DFT results

AM05 predicts that a neutral calcium-site vacancy (16-fold site) in Al₂Pt₇Ca₃ (space group C2/m) (36 atoms per supercell) (remark: doubtful: a label or description may not fit the structure that was computed) has a D(E) averaged from about 0.4 eV below to about 0.4 eV above EF of 0.452 states/eV per atom.
HSE12s gives a neutral phosphorus-site vacancy (site 1 of 3) in Nb₈As₃P₅ (space group Cmm2) (32 atoms per supercell) a D(E) averaged from about 0.4 eV below to about 0.4 eV above EF of 0.264 states/eV per atom.
r2SCAN+D3(BJ) predicts that a two-dimensional structure of TaHf₂Se₆ (space group C2/m) (2L) has a D(E) averaged from about 0.2 eV below to about 0.2 eV above EF of 0.312 states/eV per atom.
SCAN gives Sc substituting for Ca in Ca3AuSn3Ge2 (space group P31m) (1 in 9) (remark: doubtful: it includes the strain energy of another functional's geometry) a substitution energy E_sub of 0.43 eV.